Sn3TeSe8 (R-3m, rhombohedral), isolated sheet, 1 monolayer by PBEsol+D3 => E_vac − E_CBM 5.03 eV
ScHfIrCu (F-43m, cubic), Ti-on-Hf substitution, substituted fraction x = 1/8 by DFT (r2SCAN) => average DOS within approximately ±0.4 eV of the Fermi level 0.616 states/eV per atom
PdAl3 (Pnma, orthorhombic), (100) slab, t_film = 13.4 Å by DFT (PBEsol) (remark: doubtful) => average DOS within approximately ±0.2 eV of the Fermi level 0.386 states/eV per atom
Ga2I3 (P21/c, monoclinic), (110) slab, t_film = 10.2 Å by BEEF-vdW (remark: doubtful: it includes the strain energy of another functional's geometry) => γ_surf 0.23 J/m2
Sc5Pt4Ga (P4/mmm, tetragonal), (110) slab, t_film = 4.6 Å by DFT (r2SCAN) => average nearest-neighbour interatomic distance 2.670 Å, film thickness measured between the outermost atomic centers 2.820 Å, smallest interatomic separation 2.641 Å
TmAgSe2 (P212121, orthorhombic) by hybrid DFT (HSE06) => maximum local spin moment 1.940 μ_B
Sb12P2Se14Te7 (R3, rhombohedral), dopants on mutually distant sites by TM (remark: doubtful: it includes the strain energy of another functional's geometry) => pair association energy (negative favors association) 0.130 eV
RbAgI2 (I-4m2), (100) surface, 6.7 Å film by DFT (r2SCAN) (remark: doubtful: the cell's symmetry or starting geometry may have kept it from a lower structure) => IP 4.76 eV
VCr (Cmmm), (010) surface, 6.2 Å film by mBEEF => work function Φ 4.93 eV
BiSbSe3 (Pmn21, orthorhombic) by rVV10 => formation enthalpy -0.30 eV/atom
ScPdAuAg (I-4m2, tetragonal), neutral H interstitial defect, vs. pure elements, 32 atoms/cell by GAM (remark: doubtful: it includes the strain energy of another functional's geometry) => formation energy 0.45 eV
Ni6HfGe4 (P-6m2, hexagonal), Fe-on-Ni substitution (11-fold site), substituted fraction x = 1/18 by hybrid DFT (HSE06) => average DOS within approximately ±0.4 eV of the Fermi level 0.341 states/eV per atom
CdSnAsSb (R3m, rhombohedral), (11-20) slab, t_film = 6.7 Å by DFT (PBEsol) => average DOS within approximately ±0.2 eV of the Fermi level 0.363 states/eV per atom
TaNbSi3C5 (P3m1) by DFT (PBEsol) => average DOS within approximately ±0.4 eV of the Fermi level 0.338 states/eV per atom
Cd2SnSi2O8 (C2/m, monoclinic), F-on-O substitution (site 2 of 4), substituted fraction x = 1/16 by hybrid DFT (HSE06) (remark: doubtful: it includes the strain energy of another functional's geometry) => substitution energy E_sub 1.51 eV
BeO (P63/m) by hybrid DFT (HSE06) => calculated max. energy gap near EF 8.360 eV, calculated ε(lowest unoccupied) − ε(highest occupied) 8.360 eV [lab value: BeO (wurtzite, P63mc): band gap = 10.5 eV (approximate value)]